Calculated properties

crystal & case & theory & remark & segregation energy from a substitutional site in bulk NiSi (negative if bound) [eV] \\
\hline
Cl substituting for Si at the (111) twin boundary in MnP-type NiSi & substituting on the most open Si site, one solute atom per 1.14 nm² & r2SCAN & not checked against measurements & -0.55 \\